Calculated properties

ZnRhTe in #216, +2.4% biaxial strain in the (110) plane by PBEsol → mean Fermi velocity 6.093 10⁵ m/s, energy relative to the unstrained cell 6.388 meV/atom, mean in-plane stress, positive in tension 2.008 GPa
alpha-Ta2C in P-3m1, +3% biaxial strain in the (11-20) plane by vdW-DF-C09 (remark: doubtful) → mean Fermi velocity 3.814 10⁵ m/s
L12 VPd3, -0.5% biaxial strain in the (001) plane by AM05 (remark: doubtful) → mean Fermi velocity 2.108 10⁵ m/s
L12 TiRh3, +2.4% biaxial strain in the (110) plane by r2SCAN → mean Fermi velocity 3.994 10⁵ m/s, energy relative to the unstrained cell 23.34 meV/atom, mean in-plane stress, positive in tension 11.15 GPa
HfPo in #194 by WC (remark: doubtful) → mean Fermi velocity 3.785 10⁵ m/s
LaBi in P4/mmm, at 6 GPa by WC (remark: doubtful) → mean Fermi velocity 3.847 10⁵ m/s
Au2AgSb in #123 by PBEsol (remark: doubtful) → mean Fermi velocity 7.403 10⁵ m/s
Fe3Pt in P4/mmm by SCAN (remark: doubtful) → mean Fermi velocity 3.051 10⁵ m/s
AuInSTe in #160 by PBEsol+SOC (remark: doubtful) → mean Fermi velocity 3.659 10⁵ m/s
Hf2Sn in #139 by LDA → mean Fermi velocity 3.353 10⁵ m/s
CsCl-type CoSi in Pm-3m, -1.6% uniaxial strain along [001] by rSCAN → mean Fermi velocity 2.526 10⁵ m/s, spin polarisation near the Fermi level -65.96 %, largest spin moment on one atom 0.920 μB
NbNi2Al in #123 by HSE12s (remark: doubtful) → mean Fermi velocity 7.000 10⁵ m/s
InBi2 in #191 by LDA (remark: doubtful) → mean Fermi velocity 10.24 10⁵ m/s
zirconium ditelluride (ZrTe2) in #166 by r2SCAN+D3(BJ) → mean Fermi velocity 4.303 10⁵ m/s
AgInSeTe in #160, -2.4% biaxial strain in the (0001) plane by r2SCAN (remark: doubtful) → mean Fermi velocity 3.175 10⁵ m/s
ZnNiN in #123 by r2SCAN → mean Fermi velocity 3.040 10⁵ m/s
CuCoPtPd in #47 by r2SCAN-L (remark: doubtful) → mean Fermi velocity 3.180 10⁵ m/s
L12 Pt3Ag by OFR2 → mean Fermi velocity 4.315 10⁵ m/s
triniobium aluminide (Nb3Al) in #123 by PBEsol (remark: doubtful) → mean Fermi velocity 3.491 10⁵ m/s
BaPbAsCl in Pmm2 by LDA (VWN) (remark: doubtful) → mean Fermi velocity 3.779 10⁵ m/s
V2WFe in #225 by PBEsol (remark: doubtful) → mean Fermi velocity 2.534 10⁵ m/s
ZrPo in #194, +1% uniaxial strain along [1-100] by PBEsol (remark: doubtful) → mean Fermi velocity 3.530 10⁵ m/s
TaZnGa2 in P4/mmm, on the lattice of TaZnAl2 by r2SCAN (remark: doubtful) → mean Fermi velocity 6.386 10⁵ m/s
ZnBi2 in P-3m1, +5.4% shear strain between [1-100] and [0001] by r2SCAN → mean Fermi velocity 7.721 10⁵ m/s, shear stress 0.886 GPa